First-principles data

[MS-PBEl] Hf2P3 in Cmcm, no. 63: formation energy = -0.82 eV/atom
[PBEsol+SOC] CoLi7 in Fm-3m (remark: not the ground state): density of states within about 0.2 eV of the Fermi level = 0.638 states/eV per atom, largest spin moment on one atom = 1.312 μB, largest orbital moment on one atom, in size = 0.179 μB
[GGA-PBEsol] La2ZnPtO6 in C2/m, no. 12: formation energy = -2.28 eV/atom
[HSE06] Ga2Al2BAs5 in R3m, no. 160, -3.6% uniaxial strain along [0001]: mean transverse strain = 0.782 %
[r²SCAN] YFeGa in P4/nmm, no. 129 (remark: doubtful: the cells may be in different spin or electronic states, so their differences needn't come from the stated change): density of states within about 0.2 eV of the Fermi level = 0.570 states/eV per atom
[HSE06+D3] AlSeCl in Pmmn, no. 59: lattice constant a = 3.470 Å, lattice constant b = 5.142 Å, lattice constant c = 7.406 Å, density = 3.554 g/cm³, mean distance to the nearest neighbour = 2.398 Å, shortest distance from Cl to its first shell of neighbours = 2.358 Å; vs experiment: AlSeCl (monoclinic, P21/m): density = 2.43 g/cm³
[GGA-PBEsol] IrRhZnAl in P4222, no. 93: volume = 13.2 Å³/atom
[HSE06] Sr2AgAl in P21/m: formation energy = -0.21 eV/atom
[LDA] PbBeZn2S4 in P3m1, no. 156, on the lattice of PbBeZn2Se4: hole mass (harmonic mean over directions) = 0.497 m_e
[HSE06] Ge2Sn7C in Imm2: calculated band gap = 0.00 eV
[PET-OMat-S (machine-learned potential)] CrPt in P4/mmm, no. 123, -1% uniaxial strain along [001]: energy relative to the unstrained cell = 0.626 meV/atom, uniaxial stress, positive in tension = -1.386 GPa
[mBEEF] MgLaNi2As2 in P-3m1, no. 164: formation energy = -0.87 eV/atom
[PBEsol+D3] CsKMgPb in Ama2, no. 40 (remark: doubtful: it includes the strain energy of another functional's geometry): formation energy = -0.14 eV/atom
[HSE06] Cu2GeTe3 in Imm2, no. 44, at 2 GPa: density of states within about 0.2 eV of the Fermi level = 0.059 states/eV per atom
[SCAN+rVV10] Hf3B2N in P-3m1, no. 164: density of states within about 0.2 eV of the Fermi level = 0.250 states/eV per atom
[GGA-PBEsol] Mg2SiS4 in P-3m1, no. 164, +2% uniaxial strain along [11-20], other dimensions held: hole mass (harmonic mean over directions) = 1.860 m_e, energy relative to the unstrained cell = 1.789 meV/atom, uniaxial stress, positive in tension = 1.477 GPa
[SG4] In2B3As3Sb2 in Imm2, no. 44: density of states within about 0.2 eV of the Fermi level = 0.421 states/eV per atom
[TPSSh] In3GaS4 in Cm, no. 8, +1% biaxial strain in the (100) plane: calculated smallest direct gap = 1.379 eV
[HSE06] MoWCo4Ni2 in Cmmm, no. 65: volume = 11.2 Å³/atom
[HSE06] WIr2Co in I4/mmm: density of states within about 0.2 eV of the Fermi level = 0.319 states/eV per atom, spin polarisation near the Fermi level = -7.75 %, largest spin moment on one atom = 2.215 μB, energy relative to the Amm2 structure = -43.13 meV/atom
[GGA-PBEsol] Y2WMoGe2C in Cm, +3% uniaxial strain along [001], other dimensions held (remark: doubtful: the average over energy may be far from the value at the Fermi level itself, and can even change the other way): density of states within about 0.2 eV of the Fermi level = 0.282 states/eV per atom
[GGA-PBEsol] SnPb2STe2 in C2/m, no. 12: volume = 30.0 Å³/atom
[PET-OMat-S (machine-learned potential)] MgCo6GaC2 in Fm-3m, no. 225: bulk modulus = 206 GPa
[HSE06] BeHgGeSe4 in I-4, no. 82: formation energy = -0.47 eV/atom